Simulation summary

As measured, As2O3 (claudetite) at ambient pressure has a refractive index of 1.92 (biaxial crystal).
Task: estimate the PBEsol result for arsenic trioxide in P63mc, hexagonal (at 12 gigapascals).
Answer: threshold energy for strong absorption (10 per micrometer) 2.662 eV, optical reflectance for 589 nm light 31.19 %, refractive index at a wavelength of 589 nm 3.514, extinction coefficient κ (λ = 589 nm) 0.223, refractive index at a wavelength of 193 nm 2.243 and extinction coefficient κ (λ = 193 nm) 2.252

Q: What does r2SCANh give for Hf2SnS4Se2 in P3m1 (+1.5% biaxial strain in the (0001) plane, other dimensions held)?
A: The threshold energy for strong absorption (10 per micrometer) is 2.679 eV, the optical reflectance for 589 nm light is 26.33 %, the refractive index at a wavelength of 589 nm is 3.108, the extinction coefficient κ (λ = 589 nm) is 0.002, the refractive index at a wavelength of 193 nm is 2.489 and the extinction coefficient κ (λ = 193 nm) is 1.696.